We ran HSE06 on trigonal Bi2InK3S6 (P-3m1) and found that its computed band gap is 2.3 eV.

When monoclinic Dy6HfMgS14Sc2 (Pm) is calculated with r2SCAN+rVV10, from the Fermi surface, the mean plasma frequency is 1.87 eV.